LiBaGaP2 (lithium barium gallium phosphide) [C2/m], (100)-oriented surface, 10.8 Å slab by r²SCAN+D3(BJ)-ATM -> electron affinity 2.54 eV
Cd2ZnSSe2 [Cmc21], (110)-oriented surface, 6.2 Å slab by HSE06 -> electron affinity 3.51 eV
arsenopyrite-type FeAsSe, (100)-oriented surface, 10.7 Å slab by r²SCAN+rVV10 -> electron affinity 4.85 eV
BiRhBr6 (bismuth rhodium bromide), neutral Bi vacancy in a sheet, cell size N_atoms = 32 by PBEsol -> electron affinity 6.30 eV
zirconium trisulfide (ZrS3) [P21/m], ultrathin sheet, 1 ML by rVV10 -> electron affinity 4.96 eV
lanthanum vanadate (LaVO4) [I41/a], (001)-oriented surface, 11.9 Å slab by LDA -> electron affinity 4.09 eV
Ca2Hf3O8 (calcium hafnium oxide) [C2/m], (100)-oriented surface, 5.2 Å slab by HSEsol -> electron affinity 0.67 eV
CdHgOSe [Pca21], (100)-oriented surface, 6.7 Å slab by r²SCAN+rVV10 -> electron affinity 4.79 eV
Cd4ZnSe2Te3 [R3m], (11-20)-oriented surface, 6.6 Å slab by r2SCAN -> electron affinity 3.77 eV
MgCd2HgTe4 (magnesium cadmium mercury telluride) [R3m], (11-20)-oriented surface, 6.9 Å slab by WC -> electron affinity 3.65 eV
La2STe2 [Cmc21], (110)-oriented surface, 8.7 Å slab by PBEsol -> electron affinity 3.77 eV
ScPbIO6 [P312], (11-20)-oriented surface, 5.4 Å slab by r2SCAN -> electron affinity 4.60 eV
PbSn4Se5 (lead tin selenide) [C2/m], (100)-oriented surface, 12.2 Å slab by r2SCAN (remark: doubtful: the cells may differ in a second way, such as a distortion that only some of them made, so their differences needn't come from the stated change) -> electron affinity 4.12 eV
BaMgPF [P4/nmm], (101)-oriented surface, 7.8 Å slab by r²SCAN+D4+SOC -> electron affinity 2.65 eV
HfPt4S4Se6 [C2/m], sheet, 1 layer by HSE06+D3(BJ) -> electron affinity 4.35 eV
NbS2F2 [P-1], ultrathin sheet, 1 ML by SG4 -> electron affinity 3.55 eV
Bi2Se2Te [R3m], sheet, 2 layers by HSE06+D3 (remark: doubtful) -> electron affinity 4.39 eV
Lu2Zr2O7 (lutetium zirconium oxide) [C2/m], (110)-oriented surface, 10.9 Å slab by EV93 -> electron affinity 2.19 eV
ScIn2AlN4 (scandium indium aluminum nitride) [I-4], (100)-oriented surface, 12.0 Å slab by HSE06 -> electron affinity 4.90 eV
ordered Hf0.8Zr0.2Se2 [C2/m], ultrathin sheet, 2 layers thick by rVV10 -> electron affinity 5.15 eV
CoSeBr [C2/m], ultrathin sheet, 1 ML by HSE06 -> electron affinity 4.25 eV
FrAsSe3 [P21], (100)-oriented surface, 19.8 Å slab by rMS-RPBEl -> electron affinity 2.85 eV
Sr2Sb2Te [I4/mmm], (101) surface, 8.3 Å film by r2SCAN -> electron affinity 2.42 eV
scheelite rubidium perrhenate, (001)-oriented surface, 9.7 Å slab by r2SCAN -> electron affinity 3.09 eV
avogadrite (KBF4) [Pnma], (010) surface, 8.2 Å film by HSE06 -> electron affinity 1.11 eV
magnesium tin nitride (MgSnN2) [I-42d], (110)-oriented surface, 5.1 Å slab by TPSS -> electron affinity 4.13 eV
ordered AgTe0.5S0.5 [Cmc21], (110)-oriented surface, 4.1 Å slab by r2SCAN -> electron affinity 3.65 eV
BeP2 [P21/c], (001) surface, 10.3 Å film by HLE17 -> electron affinity 5.91 eV
ZrGe2O6, (10-11)-oriented film, ≈12-Å-thick layer with the outermost O substituted by S, indices in the ordered crystal's lattice basis by HSE06 -> electron affinity 3.38 eV
YAl3O6 (yttrium aluminum oxide), (100)-oriented film, ≈10-Å-thick layer with the outermost Al substituted by Lu, indices in the ordered crystal's lattice basis by PBEsol -> electron affinity 1.37 eV
KLiZnTe2 [I-4m2], (100) surface, 13.0 Å film by HSEsol -> electron affinity 2.75 eV
MgCuAs (magnesium copper arsenide) [P3m1], (11-20)-oriented surface, 4.1 Å slab by r2SCAN -> electron affinity 3.91 eV